An N dangling bond (backed by two Si and one Ga) (charge -1; 1.2 Å into the amorphous Si3N4 from the interface at the Ga face (0001) of GaN; nearest its centre are N at 0.0 Å, Si at 1.7 Å and Si at 1.7 Å) in a stack of Si3N4/GaN structure with polar interfaces was studied in PBEsol on HSE06 geometries (remark: atoms' shifts narrowly missed their lab check; one small model of the interface), where its initial-state N 1s binding-energy shift caused by the defect (one atom 0.0 Å from the defect's centre) equals -2.09 eV, its initial-state Si 2p binding-energy shift caused by the defect (one atom 1.7 Å from the defect's centre, the lower in value of 2 sorts there) equals -0.88 eV, its initial-state Si 2p binding-energy shift caused by the defect (one atom 1.7 Å from the defect's centre, the higher in value of 2 sorts there) equals -0.75 eV, its initial-state Ga 2p binding-energy shift caused by the defect (one atom 1.9 Å from the defect's centre) equals -0.74 eV, its initial-state N 1s binding-energy shift caused by the defect (one atom 2.7 Å from the defect's centre) equals -0.67 eV and its initial-state N 1s binding-energy shift caused by the defect (mean over 2 atoms 2.8 Å from the defect's centre) equals -0.51 eV. Interstitial O (1.9 Å into the amorphous HfO2 from the electrode's outer plane; nearest its centre are O at 0.0 Å, Ta at 2.0 Å and Hf at 2.1 Å) in a stack of TaN(001)–amorphous HfO2–TaN(001) junction with O added at an areal density of 4.8 nm⁻² was studied in PBEsol on r²SCAN geometries (remark: atoms' shifts narrowly missed their lab check; one small model of the interface; the stack has a lower, rebuilt form; includes a wider rearrangement of the stack), where its initial-state N 1s binding-energy shift caused by the defect (one atom 3.4 Å from the defect's centre) equals -0.17 eV, its initial-state Hf 4f binding-energy shift caused by the defect (one atom 3.5 Å from the defect's centre) equals -0.10 eV and its initial-state O 1s binding-energy shift caused by the defect (one atom 3.8 Å from the defect's centre) equals -0.03 eV. Within PBEsol on r²SCAN geometries, interstitial F (2.1 Å into the orthorhombic Hf0.5Zr0.5O2 from the electrode's outer plane that the polarization points away from; nearest its centre are F at 0.0 Å, Ti at 2.1 Å and Zr at 2.1 Å) in a stack of TiN(111)/orthorhombic Hf0.5Zr0.5O2/TiN(111) stack with 5.6 additional O atoms per nm² (remark: atoms' shifts narrowly missed their lab check; one small model of the interface; the oxide has a head-to-head domain wall) is found to have an initial-state N 1s binding-energy shift caused by the defect (one atom 3.4 Å from the defect's centre) of 0.02 eV, an initial-state Ti 2p binding-energy shift caused by the defect (one atom 3.4 Å from the defect's centre) of 0.03 eV, an initial-state Hf 4f binding-energy shift caused by the defect (one atom 3.5 Å from the defect's centre) of -0.12 eV and an initial-state Ti 2p binding-energy shift caused by the defect (one atom 3.5 Å from the defect's centre) of 0.03 eV.